| formula | symmetry | functional | remark | longitudinal speed of sound in a polycrystal [km/s] | transverse speed of sound in a polycrystal [km/s] | elastic Debye temperature [K] |
|---|---|---|---|---|---|---|
| cubic Co$_{4}$YMg | #216 | PET-OMat-S (machine-learned potential) | - | 4.794 | 2.236 | 308.2 |
| In4Al2AsPSb4 | C2 | SevenNet-0+D3(BJ) (machine-learned potential) | - | 3.656 | 1.659 | 179.3 |
| cubic Sc$_{3}$CdO | #221 | MACE-MPA-0 (machine-learned potential) | - | 6.083 | 3.729 | 473.8 |
| cubic GaAuHf | #216 | PET-OMat-S (machine-learned potential) | - | 3.963 | 2.020 | 246.3 |
| monoclinic Sr$_{5}$BaS$_{2}$Se$_{4}$ | #8 | DFT (PBEsol) | - | 4.371 | 2.554 | 272.8 |
| Sr6SnPbNF | F-43m | DFT (PBEsol) | - | 3.938 | 2.455 | 266.0 |
| orthorhombic Al$_{4}$InAs$_{4}$Sb | #44 | DFT (PBEsol) | - | 5.069 | 2.821 | 319.8 |
| orthorhombic VMgCa$_{2}$O$_{4}$ | #65 | DFT (PBEsol) | not the ground state | 8.106 | 4.759 | 693.8 |
| orthorhombic Mo$_{2}$V | #63 | DFT (PBEsol) | - | 6.562 | 3.404 | 465.1 |
| cubic ZrCa$_{6}$S$_{8}$ | #225 | PET-OMat-S (machine-learned potential) | - | 5.965 | 3.526 | 401.0 |
| cubic AlIrOsHf | #216 | PET-OMAD-S+D3(BJ) (machine-learned potential) | - | 4.981 | 2.746 | 370.9 |
| cubic ZnNaK$_{2}$F$_{6}$ | #225 | SevenNet-0 (machine-learned potential) | - | 4.604 | 2.458 | 330.5 |
| luzonite-type Ga$_{3}$InN$_{4}$ | - | DFT (r2SCAN) | - | 6.881 | 3.808 | 545.5 |
| trigonal Pd$_{4}$Te$_{3}$Se$_{5}$ | #156 | DFT (PBEsol) | - | 3.814 | 1.953 | 236.5 |
| monoclinic SnSi$_{4}$Ge$_{2}$C$_{3}$ | #8 | PET-MAD-S 1.6 (machine-learned potential) | - | 7.283 | 4.300 | 575.0 |
| monoclinic MgK$_{2}$GeSeS$_{3}$ | #8 | DFT (PBEsol) | - | 3.915 | 2.218 | 254.5 |
| cubic Al$_{2}$MgCa | #225 | DFT (PBEsol) | - | 5.572 | 2.977 | 357.5 |
| Sn5Ge4Si | I-4 | DFT (PBEsol) | - | 4.266 | 2.463 | 267.3 |
| B2 IrSc | #221 | PET-OMAD-S (machine-learned potential) | - | 4.531 | 2.296 | 302.8 |
| Mg4HfSnO8 | F-43m | PET-OMat-S (machine-learned potential) | - | 6.566 | 3.353 | 493.2 |
| half-Heusler LiAlSn | F-43m | DFT (PBEsol) | - | 4.846 | 2.906 | 343.5 |
| ScPdAg4 | F-43m | MACE-MPA-0 (machine-learned potential) | - | 3.560 | 1.143 | 145.8 |
| orthorhombic MoBiSr$_{4}$H$_{4}$ | #65 | DFT (PBEsol) | - | 3.394 | 1.877 | 221.2 |
| TaIrTiAl | F-43m | MACE-MPA-0 (machine-learned potential) | not the ground state | 4.961 | 2.170 | 292.4 |